Within r2SCAN+rVV10, Fr2AgTaS4 in Fddd is found to have a formation energy from the elements of -1.2 eV/atom.
Ba$_{2}$Mg$_{14}$Zn$_{3}$ in No. 166 was studied in r²SCAN, where its average volume per atom equals 24 Å3/atom.
Within r²SCAN, F$_{2}$LiLuO in No. 57 is found to have a magnetic moment per atom of 0.0 μB per atom.
Within r²SCAN, Li2Cu3GaSi2 in Amm2 is found to have a density of 4.66 g/cm3, an E$_{coh}$ per atom of 3.49 eV/atom and a DOS at the Fermi level of 0.23 per eV per atom.
Li$_{4}$O$_{4}$Pb in No. 63 was studied in PBEsol, where its density equals 5.07 g/cm3. In experiments on it, the density is 4.98 g/cm³ (orthorhombic).
Within r2SCAN+rVV10, Al$_{2}$CaSe$_{4}$ in No. 40 is found to have a magnetic moment per atom of 0.0 μB per atom.
Within r²SCAN, CaC4O4 in I41/amd is found to have an elastic shear modulus of 19 GPa and a tensile modulus of 52 GPa.
Within r²SCAN, Co$_{2}$Cr$_{9}$S$_{16}$ in No. 160 is found to have a magnetic moment per atom of 0.7 μB per atom.
Within HSE06, PbCdIn2Te4 in C2 is found to have a calculated energy gap of 1.1 eV.
BaLu$_{2}$O$_{4}$ in No. 227 was studied in r2SCANh, where its calculated lowest direct bandgap equals 4.64 eV, its density equals 7.83 g/cm3 and its E$_{hull}$ (compound itself excluded from the hull) equals 45 meV atom⁻¹.
Within r2SCAN+rVV10, Cs$_{2}$F$_{6}$V in No. 164 is found to have a formation energy from the elements of -3.3 eV/atom.
Pd3Pb2Se2 in R-3m was studied in r²SCAN, where its density equals 9.72 g/cm3, its E$_{hull}$ (compound itself excluded from the hull) equals 5 meV atom⁻¹ and its DOS at the Fermi level equals 0.37 per eV per atom. When Pd3Pb2Se2 (phase not stated) is measured, the density is 10.1 g/cm³ (X-ray density).
Within r²SCAN, hexagonal NiSe is found to have a density of 7.08 g/cm3, an E$_{hull}$ (compound itself excluded from the hull) of -13 meV atom⁻¹ and an E$_{coh}$ per atom of 3.94 eV/atom. In the lab, it shows a density of 7.2 g/cm³ (hexagonal, 298 K). In the lab, NiSe (phase not stated) shows a cohesive energy of 728 kJ/mol (heats of formation).
matlockite-type BiIO was studied in r2SCAN+rVV10, where its formation energy from the elements equals -1.1 eV/atom.
Ba$_{2}$HgP$_{2}$ in No. 36 was studied in r2SCAN+rVV10, where its density equals 5.90 g/cm3, its E$_{hull}$ (compound itself excluded from the hull) equals 14 meV atom⁻¹ and its E$_{coh}$ per atom equals 3.47 eV/atom.
β-KBiP2Se6 was studied in HSE06, where its calculated lowest direct bandgap equals 2.64 eV.
CaTl2Pb2 in Cmmm was studied in r2SCAN+rVV10, where its density equals 10.00 g/cm3, its E$_{hull}$ (compound itself excluded from the hull) equals 20 meV atom⁻¹, its E$_{coh}$ per atom equals 2.90 eV/atom and its DOS at the Fermi level equals 0.54 per eV per atom.
BeO$_{3}$Si in No. 40 was studied in r²SCAN, where its average volume per atom equals 12 Å3/atom.
Within HSE06, LiLuW2O8 in P2/c is found to have an average volume per atom of 11 Å3/atom.
Within PBE, Na$_{3}$Pt in No. 193 is found to have an average volume per atom of 31 Å3/atom.
CuF$_{4}$Tl in No. 140 was studied in r²SCAN, where its magnetic moment per atom equals 0.0 μB per atom.
CsFe$_{2}$O$_{4}$Rb in No. 82 was studied in r²SCAN, where its formation energy from the elements equals -1.8 eV/atom.
Sr2AgIn in Fm-3m was studied in r²SCAN, where its formation energy from the elements equals -0.4 eV/atom.
NiFeCr4S8 in P2/m was studied in r²SCAN, where its maximum local moment m$_{max}$ equals 3.36 μB and its magnetic polarization J equals 0.00 T.
Within r2SCAN+rVV10, CuInK$_{4}$Te$_{4}$ in No. 23 is found to have a bulk modulus of 20 GPa.
Within r²SCAN, Cu2MgO4 in R-3m is found to have a formation energy from the elements of -1.1 eV/atom.
Within r²SCAN, EuF$_{4}$IY in No. 129 is found to have a density of 5.20 g/cm3, an E$_{hull}$ (compound itself excluded from the hull) of 72 meV atom⁻¹ and an E$_{coh}$ per atom of 5.38 eV/atom.
Be$_{4}$Rh$_{3}$ in No. 12 was studied in r²SCAN, where its average volume per atom equals 10 Å3/atom.
Within r²SCAN, LaO$_{6}$OsTc in No. 149 is found to have a maximum local moment m$_{max}$ of 1.62 μB and a magnetic polarization J of 0.00 T.
AuLiO$_{2}$ in No. 131 was studied in r²SCAN, where its formation energy from the elements equals -1.0 eV/atom.
Within r²SCAN, KBH4 in Fm-3m is found to have a formation energy from the elements of -0.4 eV/atom. In the lab, KBH4 (cubic, Fm-3m) shows a formation enthalpy of -227 kJ/mol.
Within PBE, SrIn4As4 in P-3m1 is found to have a formation energy from the elements of -0.4 eV/atom.